crystal; space group; system; functional; remark; lowest principal component of the activation elastic dipole tensor, transition state minus the orientation average of the ground state (positive if the crystal expands) [eV]; second-largest eigenvalue of the migration dipole tensor P_sad − ⟨P_gs⟩, ground state averaged over its orientations, positive sign for dilation [eV]; maximum eigenvalue of the elastic dipole difference P_saddle − ⟨P_gs⟩, with ⟨ ⟩ the average over orientations (positive = expansive) [eV]
alpha-quartz GeO2; P3121; migration of the C_{O}–V_{O} pair, path: the lowest for long-range travel along one line, charge -2; r²SCAN; "a rival form or path lies close; not checked against measurements"; -7.7; 4.3; 9.9
alpha-CaF2; -; migration of the Sc_{Ca}–V_{Ca} pair, path: the lowest for long-range travel, charge -1; r²SCAN; not checked against measurements; 5.9; 13.3; 14.8